DFT results

Within HSE06 on r2SCAN geometries, an O atom (bonded to 3 In and 1 Zn; 3.26 Å from the defect) at interstitial H (charge -1; as a hydroxyl; nearest metals Zn at 2.4 Å, Zn at 2.4 Å, Zn at 2.4 Å, Ga at 2.6 Å and In at 2.7 Å) in amorphous phase of In-Ga-Zn-O with 5:1:6 cation stoichiometry (remark: such values missed their lab check; a learned potential made the glass; it may ionize in a larger cell; metals trap two of the electrons, and in HSE06 such forms are almost never as stable as charge +1; includes a lasting rearrangement of the glass) is found to have a ¹⁷O quadrupole coupling C_Q (eQV_zz/h) of 3.38 MHz. the Σ7 (21-30)[0001] symmetric tilt grain boundary in hcp Ru (pulled along its normal at 0 K with the lateral lattice held, 54-site bicrystal 4.3 Å across at its narrowest with boundaries 12 Å apart, 450 eV cutoff, strain counted from the clean bicrystal's length, tension positive) was studied in PBEsol (remark: not fully relaxed), where its normal stress at 14.25% strain equals 22.8 GPa and its normal stress at 15% strain equals 22.2 GPa. diffusion of the interstitial F along the Σ5 (310)[001] symmetric tilt grain boundary in fluorite CoSi2 was studied in PBEsol (remark: not checked against measurements; some host atoms leave their sites in the lowest form), where its energy of the defect at the boundary minus that of the same defect in bulk CoSi2 equals -1.29 eV. Within r2SCAN with semicore states, a Zn atom (bonded to 4 O at 1.92 to 2.22 Å) (the lower in coupling of 2 such) in Ga-Zn-O in the amorphous phase (Ga:Zn at. ratio 1:1) (defect-free, quenched sample 5) (remark: such values missed their lab check; a learned potential made the glass) is found to have a QCC C_Q for Zn-67 of 28.8 MHz. Si/Ti-terminated Ti5Si3(0001) with adsorbed TiF3 was studied in detailed balance with unit sticking on RPBE//rev-vdW-DF2 (remark: the same calculation in rev-vdW-DF2 missed its lab check on binding energies; the program warned about an electronic state), where its base-10 logarithm of the desorption rate constant in s⁻¹ at 200 °C equals -7.1, its base-10 logarithm of the desorption rate constant in s⁻¹ at 300 °C equals -2.7 and its base-10 logarithm of the desorption rate constant in s⁻¹ at 400 °C equals 0.3. Within rev-vdW-DF2, the band of the symmetric Si-C stretch of CH3 bonded to Si (one mode per cell) at the reacting site after the step SiMe3(NMe2) → SiMe3* + NMe2* on bare Ag(111) (1.2 nm² cell) (remark: not checked against measurements; the product may have lower forms) is found to have an absolute IR intensity A per cell (E-field perpendicular to the surface) of 8.9 km/mol. Within r2SCAN+rVV10, the reaction Ga-O-H* + SiH(NMe2)3 → Ga-O-SiH(NMe2)2* + HNMe2 (next cycle's ligand exchange; following O-H* + GaMe3 → O-GaMe2* + CH4 and then O-GaMe2* + H2O → O-GaMe(OH)* + CH4 and then O-GaMe(OH)* + H2O → O-Ga(OH)2* + CH4; the grafted Ga is bonded to one O and one OH of the surface) on α-cristobalite SiO2(101) with a single-silanol density of 4.9 nm⁻² (1.63 nm² cell) (remark: the starting surface has a lower form; charges from the smooth valence density) is found to have a transition-state Bader charge of the reacting oxygen atom of -1.30 e, a transition-state Bader charge of the reacting hydrogen atom of 0.56 e, a transition-state Bader charge of the reacting silicon atom of 2.91 e and a transition-state Bader charge of the reacting nitrogen atom of -1.46 e. Within r²SCAN, a Si dangling bond (backed by two Si and one Ge, a centre of the Pb family) with added S near the interface of SiO2 on Si0.75Ge0.25(001) strained to Si (0.9 Å into the Si0.75Ge0.25 from interface 1) (remark: one site in one model; one charge is only metastable; a lower structure may be missing; the passivant also bonds to other atoms; the defect moves or rebonds away from this site; the same calculation in HSE06 missed its lab check) is found to have a (+1/0) charge transition level above the VBM of Si0.75Ge0.25 of -0.17 eV. The reaction O-H* + O-Ti(OiPr)3* → (O)2Ti(OiPr)2* + iPrOH (later ligand exchange; following O-H* + Ti(OiPr)4 → O-Ti(OiPr)3* + iPrOH; the grafted Ti is bonded to two O and one OH of the surface) on hydroxylated monoclinic HfO2(001), with 7.6 bridging OH per nm² (1.06 nm² cell) was studied in rev-vdW-DF2//r2SCAN+rVV10 (remark: not checked against measurements), where its energy of the separated products relative to the initial state equals 1.54 eV, its reaction energy, separated-product limit, at the best site found equals 0.97 eV, its reaction energy to the bound products, pre-desorption equals 0.25 eV and its desorption energy of the gas-phase product equals 1.28 eV. the gas-phase insertion MoH2(EtCp)2 + SiH2 → MoH(EtCp)2(SiH3) was studied in PW6B95-D3(BJ)//ωB97X-D3(BJ) (remark: the same calculation in ωB97M-V missed its lab check on activation energies), where its 298 K enthalpy of the transition structure for elementary step 1 of 2 on the singlet PES relative to infinitely separated reactants equals -112.6 kJ mol⁻¹. Within r²SCAN, an O atom (bonded to 4 In; 3.48 Å from the defect) at an O vacancy holding one H (charge +1; as H on metal; the missing O was bonded to 2 In and 1 Ga; nearest metals In at 1.8 Å, In at 2.2 Å, Ga at 2.8 Å, In at 3.2 Å and In at 3.6 Å) in amorphous phase of In-Ga-Zn-O with 10:1:1 cation stoichiometry (remark: not checked against measurements; a learned potential made the glass; without the cell's charged background, about 0.2 eV higher per unit of positive charge; with the core hole its sign may differ) is found to have an initial-state O 1s core-level shift (CLS) from the mean O binding energy in the defect-free film of 0.31 eV and an initial-state O 1s core-level binding energy shift relative to the same atom in the defect-free structure of 0.27 eV. Ir(CH2CHCHCH2)Cp adsorbed on Ir(211) precovered with 7.7 NH per nm² (1.82 nm² cell) was studied in rev-vdW-DF2 (remark: this method missed its lab check on clean surfaces), where its formation energy (against Ir(CH2CHCHCH2)Cp(g)) equals -1.95 eV and its adsorption energy penalty vs. the clean surface (positive = weaker binding) equals 2.51 eV. Within HSE06 on r2SCAN geometries, an O atom (bonded to 1 In, 2 Ga and 1 Zn; 3.19 Å from the defect) at an O vacancy with one H 2.6 Å away (charge -1; as H on metal; the missing O was bonded to 1 In, 1 Ga and 1 Zn; the metals nearest to the vacant site are In at 1.5 Å, Ga at 1.6 Å, Ga at 2.6 Å, Ga at 3.5 Å and Ga at 3.6 Å) in InGaZnO4 in the amorphous state (remark: such values missed their lab check; a learned potential made the glass; the structure isn't a minimum in HSE06; metals trap two of the electrons, and in HSE06 such forms are almost never as stable as charge +1) is found to have a ¹⁷O quadrupole coupling C_Q (eQV_zz/h) of -2.17 MHz. Si2Cl6* → 2 SiCl3* over Br-covered, Si-terminated Mo3Si(110) at an Br density of 5.9 nm⁻² (1.35 nm² cell) was studied in RPBE//rev-vdW-DF2 (remark: the layer rearranges into a higher form than its reference, and a lower one may exist; a lower path may have been missed; further bonds break past the saddle; the reactant is unbound in this method, so this means little), where its activation energy from the adsorbed reactant equals 3.83 eV. Within r2SCAN+rVV10, wurtzite AlN with Li on 16.7% of the cation sites and P on 16.7% of the cation sites (stress-free, one quasi-random Al32Li8P8N48 cell, uniform polarization reversal through the layered hexagonal structure) is found to have a volume per cation site at the transition state of 19.10 Å3, a saddle-point c/a ratio of 1.259 and a theoretical band gap Eg (at the transition state) of 0.9 eV. Within r²SCAN, an In atom (bonded to 5 O; 2.55 Å from the defect) at an O vacancy holding one H (charge +1; as H on metal; the missing O was bonded to 1 In and 2 Ga; nearest metals Ga at 1.7 Å, Ga at 2.1 Å, In at 2.5 Å, Ga at 3.0 Å and Zn at 3.6 Å) in amorphous In-Ga-Zn oxide (In:Ga:Zn = 3:2:1) (remark: such values missed their lab check, which had only other elements; a learned potential made the glass) is found to have a C_Q(¹¹⁵In) of 134 MHz and an EFG asymmetry parameter η of 0.72. Within r2SCAN ΔSCF, an O atom (of a hydroxyl; neighbours Ga at 1.85 Å (which has 4 O), Ga at 1.93 Å (5 O); H at 1.021 Å; 1.02 Å from the defect) at interstitial H (charge +1; as a hydroxyl; nearest metals Ga at 2.3 Å, Ga at 2.3 Å, Ga at 2.5 Å, Ga at 2.5 Å and Ga at 3.1 Å) in Ga2O3 in the amorphous state (remark: a learned potential made the glass; without the cell's charged background, about 0.2 eV higher per unit of positive charge) is found to have a ΔEB(O 1s) with respect to the pristine-film O average of 0.77 eV. A free-standing [001] nanowire (d = 0.98 nm) of ditantalum silicide in I4/mcm (24 atoms per repeat, as Ta16Si8) was studied in RPBE on rescaled r2SCAN geometries (remark: partly reconstructed from the ideal cut; functionals differ widely on its moments), where its g(EF), electronic density of states per atom at the Fermi level equals 0.685 states/(eV atom). Within r2SCAN+rVV10, a rearranged form of bare monoclinic ZrO2(001), after replacing 5.6 O per nm² by 2 Br each (1.07 nm² cell) (remark: a rebuilt layer, which a real surface needn't reach) is found to have a number of back bonds broken in the simulation cell of 5. Hf-substituted R3m InGaZnO4 (In-site fraction 4%, dopant density 4.9×10²⁰ cm⁻³) (crystal with Ga and Zn in separate layers, periodic array of neutral dopants, at the undoped r2SCAN lattice, site symmetry 3m, no spin-orbit coupling) was studied in LAK on r2SCAN geometries (remark: the same calculation in HSE06 missed its lab check; another form is close in energy, and other methods may prefer it), where its c-axis optical effective mass of the undoped host at the same electron density in the rigid-band approximation equals 0.361 m₀ and its optical effective mass perpendicular to the c axis (undoped host, rigid bands, same electron concentration) equals 0.358 m₀. Within r2SCAN+rVV10, the band of the antisymmetric Ge-H stretch of GeH3 bonded to Ge (2 modes per cell) at the reacting site after the step GeH4(g) → GeH3* + H* (at two bonded surface atoms (bare Ge and bare Ge)) on Si(110) slab with H atoms on the remaining surface sites (1.3 nm² cell) (remark: the product may have lower forms) is found to have a mean length of the bonds involved in the stretch of 1.528 Å and a Cartesian interatomic force constant along the bond of 15.8 eV/Å². Within LDA, polar orthorhombic (Pca21) ZrO2 with Sn on 6.25% of the cation sites ((111) film at +2% biaxial strain, one quasi-random Zr30Sn2O64 cell, single domain, axis 1 the long one and 3 along the polarization as counted from fluorite) (remark: not checked against measurements) is found to have a second-order elastic constant C11 of 295 GPa, a second-order elastic constant C22 of 367 GPa, a second-order elastic constant C33 of 359 GPa, a second-order elastic constant C23 of 113 GPa, a second-order elastic constant C13 of 79 GPa and a second-order elastic constant C12 of 109 GPa. Within HSE06, a silicon dangling bond back-bonded to three N atoms with an F atom added, near the interface of Si3N4 on the polar faces of Al0.25Ga0.75N (1.0 Å into the amorphous Si3N4 from interface 2, the N face, (000-1), of Al0.25Ga0.75N against Si3N4) (remark: one site in one model) is found to have an integrated spin density in charge state +1 of 1 μ_B, a d(F–Si), shortest bond of the F atom, q = +1 of 1.600 Å, an IAO partial charge on F (charge state +1) of -0.53 e and a largest atomic Hirshfeld spin population, on N, charge state +1 of 0.61 μ_B. Within LAK on r2SCAN geometries, a Zn atom (bonded to 4 O; to 5 O without the defect; 2.52 Å from the defect) at an O vacancy (charge +2; the missing O was bonded to 2 Ga and 1 Zn; nearest metals Ga at 2.0 Å, Zn at 2.5 Å, Zn at 3.1 Å, Ga at 3.2 Å and Zn at 3.4 Å) in amorphous In-Ga-Zn oxide (In:Ga:Zn = 1:3:6) (remark: such values missed their lab check; a learned potential made the glass; includes a lasting rearrangement of the glass; the sign means little, as η is near 1) is found to have a QCC C_Q for Zn-67 of -18.2 MHz.